Calculated properties

LDA run on (100) In3Ga2P5 surface (space group C2), thickness t = 4.5 Å finished: ionization potential = 4.58 eV